DFT results

Calculations on TiO2 in its rutile form ((110) film at +2% biaxial strain, space group Ima2, the ideal rutile cell's axes a ≤ b) with PBEsol (remark: not checked against measurements) yield a lattice constant a of 4.615 Å, a lattice constant b of 4.615 Å, a lattice constant c of 2.998 Å, a volume per formula unit of 31.91 Å³ and a largest deviation of a cell angle from 90° of 1.8 degrees.
With LDA, we obtain for rocksalt MgO with 1 Mg replaced by Be in a supercell of 16 formula units ((001) film at 0% biaxial strain, space group R3m, pseudocubic axes a ≤ b) (remark: not checked against measurements) a lattice constant a of 4.146 Å, a lattice constant b of 4.146 Å, a lattice constant c of 4.146 Å, a volume per formula unit of 17.82 Å³ and a largest deviation of a cell angle from 90° of 0.2 degrees.
Calculations on Sc-doped wurtzite GaN (16.7% of cations replaced), dopants in full columns along [0001] (stress-free, Ga40Sc8N48 cell) with r2SCAN yield a lattice constant a of 3.244 Å and a lattice constant c of 5.199 Å.
Calculations on rock salt GaN with Mg on 12.5% of the cation sites and Si on 12.5% of the cation sites (stress-free, one quasi-random Ga36Mg6Si6N48 cell) with r2SCAN (remark: not checked against measurements) yield a lattice constant a of 4.197 Å.
Calculations on wurtzite GaN with Li on 16.7% of the cation sites and Nb on 16.7% of the cation sites (stress-free, one quasi-random Ga32Li8Nb8N48 cell) with PBEsol (remark: not checked against measurements) yield a lattice constant a of 3.259 Å and a lattice constant c of 5.132 Å.
Calculations on perovskite SrTiO3 with 1 Ga for Ti and 1 F for O in 8 formula units (lowest arrangement found, stress-free, space group Pm, pseudocubic axes a ≤ b ≤ c) with PBEsol (remark: not checked against measurements; its symmetry isn't settled) yield a lattice constant a of 3.869 Å, a lattice constant b of 3.896 Å, a lattice constant c of 3.915 Å, a volume per formula unit of 59.03 Å³ and a mean bond angle at the anions that join octahedra of 170.4 degrees.
Calculations on LaPtGa (Pnma) (axes b < a < c) with r2SCAN yield a lattice constant a of 7.286 Å, a lattice constant b of 4.552 Å and a lattice constant c of 7.813 Å.
With LDA, we obtain for wurtzite-structure Al0.83Sc0.17N with 12.5% of its cation sites occupied by Lu (stress-free, one quasi-random Al34Sc8Lu6N48 cell) (remark: not checked against measurements) a lattice constant a of 3.246 Å and a lattice constant c of 4.966 Å.